HSE06 run on monoclinic BaCaAu2Zn2 [C2/m] finished: density of states N(E) averaged over approximately E_F ± 0.4 eV = 0.508 states/eV per atom